Computed values

1. AlN (P63mc), ordered alloy with Si on 1 of 8 Al sites, wurtzite structure, neutral Al7SiN8 cell of symmetry P3m1, in tension along [0001], other stresses relaxed: r2SCAN (remark: run without spin, though a magnetic state lies lower at the highest stress) true tensile stress at 1% strain 3.07 GPa, true tensile stress at 2.5% strain 7.96 GPa, true tensile stress at 5% strain 16.3 GPa, true tensile stress at 7.5% strain 24.1 GPa, true tensile stress at 10% strain 30.4 GPa, true tensile stress at 12.5% strain 31.8 GPa
2. [SiO(OH)₃]⁻ + C₂H₂O₄ = [Si(C₂O₄)(OH)₃]⁻ + H₂O (aqueous), ligand, in any protonation state: oxalate: ωB97M-V/SMD//B3LYP-D4 with no outer waters (remark: not checked against measurements, and ωB97M-V/SMD's mean absolute error on binding constants is 8.1 log units) log10(Keq) at T = 25 °C 12.3, standard-state reaction Gibbs free energy (25 °C) -70.5 kJ/mol
3. beta-Si3N4 (P63/m), C on Si's site next to interstitial H, in its lowest form at each charge: HSE06 (remark: not checked against measurements) ΔEf (q = +1, EF = E_VBM) at a hydrostatic volume change ΔV/V0 = -1.5% -77 meV, ΔEf (q = +1, EF = E_VBM) at a hydrostatic volume change ΔV/V0 = +1.5% 66 meV, formation energy at -2% (001) biaxial strain relative to the unstrained crystal, charge state +1, Fermi level at the valence band maximum 100 meV, formation energy at +2% (001) biaxial strain relative to the unstrained crystal, charge state +1, Fermi level at the valence band maximum -211 meV, E_form(ε = -1%) − E_form(ε = 0), uniaxial σ ∥ [100], q = +1, EF = EV, lowest-energy orientation -75 meV, E_form(ε = +1%) − E_form(ε = 0), uniaxial σ ∥ [100], q = +1, EF = EV, lowest-energy orientation -78 meV
4. Ir(cyclo-CCHCHCHCH)(CO)₂* → Ir(CO)₂* + cyclo-CCHCHCHCH* on Ir(111): harmonic transition-state theory on rev-vdW-DF2 (remark: this method missed its lab check on barriers) log10 k_fwd (s⁻¹) at 200 °C 4.6, log10 k_fwd (s⁻¹) at 300 °C 6.2, log10 k_fwd (s⁻¹) at 400 °C 7.4, log₁₀(k_−1/s⁻¹), reverse step, per site with θ = 1 for each reacting adsorbate, T = 300 °C 12.0
5. P21/c HfO₂ co-doped with 3.12% La and 3.12% Gd on the cation sublattice, charge-compensated by vacancies on 1.56% of O sites, no applied stress, one SQS realization with cell contents Hf₃₀LaGdO₆₃: r²SCAN+rVV10 effective coordination number around O 3.4, mean interatomic distance from O to its bonded neighbors 2.132 Å
6. CrB-type YSi (No. 63): PBEsol + Boltzmann transport (remark: the same calculation in r2SCAN missed its lab check) phonon-limited electrical resistivity along a at 373 K 86.4 uOhm cm, ρph along the b axis at 373 K 45.7 uOhm cm, phonon-limited electrical resistivity along c at 373 K 14.6 uOhm cm, direction-averaged phonon-limited resistivity at 373 K 29.5 uOhm cm
7. amorphous HfO2 with 6.7 OH per nm², band of the bend of OH bonded to Hf (mixed with the bend of OH bonded to two Hf; the lower in wavenumber of 2 such; one mode per cell), 1.2 nm² cell: rev-vdW-DF2 (remark: such values missed their lab check in r2SCAN+rVV10; one small patch, and a learned potential made the glass) ω_harm 521 cm-1
8. WSi₂ (No. 139), tungsten-on-silicon antisite (W_Si): RPBE + dilute-defect thermodynamics (remark: not checked against measurements) effective defect formation energy in the stoichiometric compound at low temperature 4.67 eV
9. Cs (P63/mmc), r2SCAN structure: LAK + Boltzmann transport with a constant mean free path (remark: not checked against measurements) transverse orbital magnetoresistance ratio averaged over three axes for field times mean free path of 100 T nm 0.11 %, transverse orbital magnetoresistance ratio averaged over three axes for field times mean free path of 1000 T nm 1.9 %, longitudinal orbital MR ratio [ρ(B) − ρ(0)]/ρ(0) at Bℓ = 100 T nm, three-axis mean 0.041 %, longitudinal orbital MR ratio [ρ(B) − ρ(0)]/ρ(0) at Bℓ = 1000 T nm, three-axis mean 0.67 %
10. first transition state in the aqueous cleavage of the Si-Si bond of Si(OH)3-SiH3 (a cluster model of silicon) by HF with H3O⁺, 3 further explicit waters, etchant at 1 mol/L, its parts already together, associative path; at this point: Si-F forms and H transfer: ωB97M-V/SMD//B3LYP-D4 Si-Si Wiberg bond order (bond to the leaving group) 0.91, q_IAO(central Si) 1.51 e, IAO partial charge of the leaving silicon atom 0.33 e, Wiberg index for the partially formed Si-F bond 0.24
11. aqueous cleavage of the Sn-O bond of Sn(OH)3-OGa(OH)2(H2O) (a cluster model of an oxide of In, Ga, Zn or Sn, such as IGZO or ITO) by HF2⁻, 3 additional explicit waters, etchant concentration 1 mol/L, via initial coordination of the entering group to the metal: r²SCAN-D4/SMD//B3LYP-D4 (remark: this method missed its lab check; includes the metal's uptake of water; the metal may hold too few waters; forms with a further bridge, which can be much lower, were left out) ΔG of the reactant complex vs. separated reactants (25 °C) -76.1 kJ/mol, ΔG of TS1 for Sn-F bond formation at 25 °C with respect to the separate reactants -33.2 kJ/mol, Gibbs free energy of the intermediate (bond intact, new non-water ligand on the metal) relative to the separated reactants at 25 °C -101.9 kJ/mol, ΔG(isolated reactants → transition state 2) for cleavage of the Sn–O bond at 25 °C -57.3 kJ/mol, relative Gibbs energy of the post-reaction complex (25 °C, separated reactants as zero) -112.6 kJ/mol
12. Hf₀.₅Zr₀.₅O₂ (polar orthorhombic Pca2₁) doped with Sc on 6.25% of the cation sublattice and charge-balanced by vacancies on 1.56% of O sites, in-plane lattice fixed to the polar phase's (111) plane at -3% biaxial strain, most stable orientation of this phase, one Hf₁₅Zr₁₅Sc₂O₆₃ special quasirandom structure: LDA (remark: not checked against measurements) energy difference from the polar Pca2_1 film, E − E_film(Pca2_1) -1.4 meV per formula unit
13. Ge(OH)₃(OGe(OH)₃) → P(O)(OH)₂(OGe(OH)₃) step in water (consuming H₃PO₄ and releasing Ge(OH)₄), in pure water, 1 M undissociated molecules, continuum solvation only: LC-ωPBE-D3(BJ)/SMD//B3LYP-D4 (remark: checked against only a few measurements) free-energy change ΔG from reactants to products at 25 °C -1.7 kJ/mol
14. W (110), bare, reaction BuCCH → C6H9* + H* (by C-H scission; BuCCH = 1-hexyne), slab cell with a surface area of 1.13 nm²: r²SCAN+rVV10 (remark: not checked against measurements) energy of the adsorbed products relative to the separated reactants -5.21 eV
15. TiO₂:Lu (α-PbO₂ structure, 2 Lu_Ti and 1 V_O in the 16-f.u. cell), most stable arrangement identified, cell fully relaxed at 0 GPa: HSE06 on r²SCAN+rVV10 geometries (remark: the same calculation in r2SCAN+rVV10 missed its lab check; the rutile cell can't hold a distortion that may lower it; the α-PbO2-type cell is partly reconstructed; these methods wrongly put other TiO2 phases below rutile; the α-PbO2-type cell's phonons weren't tested) energy relative to rutile -6.4 meV per formula unit
16. monoclinic ZrO2 (P21/c), Cu on Zr's site, charge 0, spin 1/2, about C1 symmetry, nucleus: Zr with 7 O at 2.04 to 2.27 Å, 4.74 Å from the atom with the most spin: PBEsol on HSE06 geometries (remark: not checked against measurements) CQ(⁹¹Zr) -38.4 MHz